Simulation summary

We ran r2SCAN+rVV10 with HSE06 band edges on monolayer phosphorene stacked on monolayer platinum ditelluride and found that its electron barrier from the lower sheet into the upper is 0.178 eV.
When titanium disilicide (111) [Fddd] covered by orthorhombic yttrium monosilicide (010) is calculated with r2SCAN+rVV10, the work of separation is 2.07 J/m², the shortest distance across is 2.47 Å and the contact potential is -2.12 eV.
When Pm-3n V3Si(110) on F-43m NdPdBi(110) is calculated with r2SCAN+rVV10 with HSE06 band edges (remark: this method failed a lab check: a barrier's change between two metals on one substrate; 4f levels left out), the electron barrier is 0.210 eV and the hole barrier is 0.00331 eV.
When I4/mmm TiAl3(112) on P4/ncc Sr3SiO5(110) is calculated with r2SCAN+rVV10 (remark: this method failed a lab check: work of separation), the work of separation is 1.20 J/m².
When monolayer zirconium diselenide stacked on monolayer W₀.₂₅Mo₀.₇₅S₂ is calculated with r2SCAN+rVV10 with HSE06 band edges, the electron barrier from the lower sheet into the upper is -0.817 eV.
We ran HSE06 with r2SCAN's spin-orbit shift on monolayer MoTeS stacked on monolayer gallium selenide and found that its calculated lower sheet's gap is 2.98 eV and its calculated upper sheet's gap is 1.49 eV.
When Pmmn Cu3Sn(001) on P6/mmm LaCu2(10-11) is calculated with r2SCAN+rVV10, the work of separation is 2.20 J/m², the shortest distance across is 2.44 Å and the contact potential is 1.45 eV.
When cubic indium antimonide (110) covered by cubic rubidium chloride (110), coincidence cell 2 is calculated with r2SCAN+rVV10, the work of separation is 0.449 J/m², the shortest distance across is 2.78 Å and the interface dipole is -1.54 eV.
We ran r2SCAN+rVV10 with HSE06 band edges on orthorhombic zinc germanium nitride (100) on top of trigonal calcium magnesium nitride (0001) and found that its valence offset (film less substrate) is -1.04 eV and its conduction offset (film less substrate) is -1.08 eV.
We ran r2SCAN+rVV10 on cubic lead sulfide (100) covered by hexagonal silicon nitride (101̄0) and found that its work of separation is 1.29 J/m², its shortest distance across is 2.13 Å and its interface dipole is 1.55 eV.
We ran r2SCAN+rVV10 on monolayer platinum diselenide stacked on monolayer gallium germanium telluride and found that its binding energy is 13.4 meV/Å², its spacing is 3.68 Å and its interface dipole is 0.136 eV.
We ran r2SCAN+rVV10 on P4/nmm ThOSe(001) on Fd-3m C(100) and found that its work of separation is 1.15 J/m² and its shortest distance across is 1.95 Å.
We ran r2SCAN+rVV10 with HSE06 band edges on hexagonal magnesium(0001) on a hexagonal aluminum nitride (0001)A substrate (remark: this method failed a lab check: a barrier's change between two metals on one substrate) and found that its electron barrier is 2.34 eV and its hole barrier is 3.30 eV. In experiments on Mg on AlN, the Schottky barrier for electrons is 1.64 eV (film, counter-electrode).
We ran r2SCAN+rVV10 with HSE06 band edges on orthorhombic palladium diselenide (001) on top of orthorhombic Sr₂Sn(001) and found that its valence offset (film less substrate) is -0.157 eV.
When Fm-3m Pt(111) on Pnma ScAlO3(100) is calculated with r2SCAN+rVV10 (remark: this method failed a lab check: work of separation), the work of separation is 1.71 J/m².
When cubic silicon(110) on top of orthorhombic calcium metaniobate (100), coincidence cell 2 is calculated with r2SCAN+rVV10 with HSE06 band edges, the valence offset (film less substrate) is 4.01 eV and the conduction offset (film less substrate) is -0.164 eV.